Simulation summary

DFT-HSE06 gives an interstitial Co atom in Ge$_4$Se$_3$S (P$\bar{1}$) (alloy with an ordered atomic arrangement) a distance from the Co atom to its nearest neighbour, S (charge +2) of 2.30 Å, a distance from the Co atom to its nearest neighbour, Ge (charge +1) of 2.33 Å, a distance from the Co atom to its nearest neighbour, S (charge 0) of 2.26 Å and a distance from the Co atom to its nearest neighbour, S (charge -1) of 2.23 Å.